compound & symmetry & case & theory & remark & result \\
\hline
gas-phase ligand exchange Pt(CH₃)₂(cod) + SiH₂Cl₂ → PtH(CH₃)(cod) + SiHCl₂CH₃ & - & cod: 1,5-cyclooctadiene & ωB97X-D3(BJ) & - & r_Pt–H (new bond in product 1) 1.59 angstrom; MBO(Pt–H) for the new bond in the first product 0.92; net atomic charge of Pt in the first product by Hirshfeld partitioning 0.27 e; interatomic distance R(Si-C) of the newly created bond in the second product 1.85 angstrom; MBO of the newly formed Si–C bond in product 2 1.15; Hirshfeld charge on Si in the second product 0.36 e \\
acetic acid adsorbed on diamond(111), with one H on each top C atom & - & coverage 1.14 per nm², intact & rev-vdW-DF2//r²SCAN+rVV10 & not checked against measurements & adsorption energy, negative when adsorption is favourable -0.24 eV \\
ruthenium monoaluminide (RuAl) & Pm3̄m, cubic & Os diffusing by the vacancy mechanism, on Al's site, paired with a vacancy of Al & optB86b-vdW on r²SCAN geometries & not checked against measurements; an upper bound; a lower path may be missing; activation energies built on it missed their lab check & barrier to long-range 3D migration 4.27 eV; maximum saddle-point energy of the dopant-moving jumps, with the lowest dopant–vacancy pair as zero 2.40 eV \\
initially bare Ag(111), after adsorbing 4.6 Br per nm² & - & reaction Br(g) → Br(surface), 0.86 nm² cell & r²SCAN+rVV10 & this method missed its lab check & integral reaction energy at this coverage, averaged from zero coverage -3.14 eV \\